At the SevenNet-0 (machine-learned potential) level, Be₂Zn₃CdTe₆ (P1, no. 1) shows a mean atomic volume of 28.1 Å3/atom.